Compound  Symmetry  Case  Method  Summed spin population Σρ(Hg) [electrons]  Summed spin population Σρ(O) [electrons]  Summed spin population Σρ(Sn) [electrons]
rutile SnO2  P42/mnm  Hg on Sn's site, charge 0, spin 1, about D2h symmetry  PBEsol on HSE06 geometries  0.43  1.55  0.01